We ran r2SCAN molecular dynamics on the recoil ejection of SiF from the surface of chlorine-terminated silicon (100)-(2×1) with singly capped dimer atoms and 5.1 × 10¹⁴ cm⁻² of fluorine in place of chlorine (SiF with 3 Si-Si bonds to the surface given 8.482 eV of translational energy straight out along the normal, its Si starting 1.93 Å under the highest atom, single run in a 1.18 nm² cell at 0 K) and found that its maximum magnitude of the restoring force acting on the outgoing SiF is 4.68 eV/Å, its vertical displacement of SiF at maximum force is 1.19 Å, its polar emission angle of SiF on clearing the surface is 27 deg, its surface-parallel component of the SiF translational energy at escape is 0.18 eV, its E$_{kin}$ (rot. + vib.) of the outgoing SiF as it escapes the surface is 0.09 eV and its total kinetic energy of the slab atoms at the moment the SiF comes clear is 0.81 eV.